Simulation summary

Within DFT (r2SCAN), an Al8Mn4Th(001) slab [I4/mmm] is found to have a surface energy σ of 1.7 J/m2.
Within a fit to the RPA's screening (on r2SCAN's bands), SnCdAsP [Cc] is found to have an inverse screening length of 1.17 Å⁻¹.